Simulation summary

| compound | system | method | remark | result |
|---|---|---|---|---|
| clean Ru(0001) | reaction [C2H5S]* + HfCl4 → Cl* + [C2H5S]HfCl3 at a full inhibitor layer of ethanethiol (bound by EtSH → C2H5S* + ½ H2; 6.3 per nm²), 1.57 nm² cell | r2SCAN+rVV10 | not checked against measurements | ΔE_rxn (separated reactants → separated products) 0.95 eV |
| Cu2O(100) with 5.6 bridging OH/nm² (model of native copper oxide) | reaction Ru(tmm)(CO)3 → Ru(tmm)(CO)2* + CO (Ru(tmm)(CO)3 = tricarbonyl(trimethylenemethane)ruthenium) at a full inhibitor layer of bis(dimethylamino)dimethylsilane (bound by SiMe2(NMe2)2 + H* → SiC4H12N* + C2H7N; 1.4 per nm²), less one molecule per cell,, 1.43 nm² cell | optB88-vdW//r2SCAN+rVV10 | not checked against measurements | adsorbed-product state energy with respect to the isolated reactants -0.01 eV; ΔE_rxn (separated reactants → separated products) 0.38 eV |
| bare Mo(110) | reaction MoOF4 → MoOF3* + F* at a full inhibitor layer of aniline (bound by aniline → C6H6N* + ½ H2; 2.6 per nm²), less one molecule per cell,, 1.54 nm² cell | rev-vdW-DF2//r2SCAN+rVV10 | not checked against measurements; its electronic state is in doubt | adsorbed-product state energy with respect to the isolated reactants -4.38 eV |
| CH2CCHCCH(ads) → CH2CCHCC(ads) + H(ads) on RhAl(110) with mixed Al/Rh termination | - | rev-vdW-DF2 | not checked against measurements | surface reaction energy ΔE, each adsorbate in its own cell 0.51 eV |